Computed values

r2SCAN+rVV10 run on Ba5P2OS (Cmc21) finished: elastic shear modulus = 16.2 GPa, modulus of elasticity in tension = 42.1 GPa, Poisson's coefficient ν = 0.30, crystallographic density D_x = 4.71 g/cm³, incompressibility K = 34.1 GPa, elastic anisotropy index Aᵁ = 1.9
HSE06 hybrid DFT run on Eu2MgVO6 (C2/m) finished: calculated band gap = 0.52 eV
r2SCAN meta-GGA run on LaAgAu2 (Pmmn) finished: R(450 nm) = 52 %, R(550 nm) = 56 %, R(633 nm) = 59 %, R(650 nm) = 59 %
r2SCAN meta-GGA run on PuCo2Si2 (I4/mmm) finished: mean Bader effective charge Q_B of Pu = 1.39 e, mean Bader effective charge Q_B of Co = -0.58 e, mean Bader effective charge Q_B of Si = -0.12 e